First-principles data

Calculations on orthorhombic Fe2CsF7 (Pmma) with r2SCAN+U yield a density ρ of 4.00 g/cc and a decomposition energy (negative if stable) of 4 meV atom⁻¹. Calculations on orthorhombic CrK3S4 (Fmm2) with r2SCAN+rVV10 yield a density ρ of 2.30 g/cc, a decomposition energy (negative if stable) of 87 meV atom⁻¹, an E_coh of 3.47 eV atom⁻¹ and an electronic density of states at the Fermi level N(EF) of 0.58 per eV per atom. Calculations on orthorhombic TiPtSr2O5 (Pmm2) with HSE06 yield a volume of 13.2 Å³ per atom. With r2SCAN fit to orders, mean field, we obtain for perovskite TiYO3 (Pnma) a mean-field Curie temperature from energy mapping of 187 K. Calculations on Lu3SeSF5 (R3m) with r2SCAN+rVV10 yield a ΔEf of -3.65 eV atom⁻¹. With r2SCAN, we obtain for hexagonal BeLaB (P-6m2) a max. atomic moment of 0.16 Bohr magnetons, a magnetisation μ0M of 0.03 T, an abs((N_↑ − N_↓)/(N_↑ + N_↓)) at EF of 52 % and a magnetic energy difference ΔE = E_other − EFM (lowest-energy other order) of 27 meV per magnetic atom. Calculations on hexagonal SnCuHf (P6_3/mmc) with r2SCAN yield a magnetization M of 0.00 μB per atom. Calculations on rhombohedral Ga2NiCo4Fe3 (R-3m) with PBEsol yield a density ρ of 8.91 g/cc and an electronic density of states at the Fermi level N(EF) of 0.73 per eV per atom.